First-principles data

1. Mo, (111) film, about 8 Å thick: PBEsol lattice constant a 4.428 Å, mean distance to the nearest neighbour 2.560 Å, height between the outermost atoms 6.700 Å
2. Al2TeSe (space group R3m): PBE+D3(BJ) lattice constant a 3.901 Å, lattice constant c 49.74 Å, density 3.960 g/cm³, mean distance to the nearest neighbour 2.547 Å, mean spacing of the layers 8.290 Å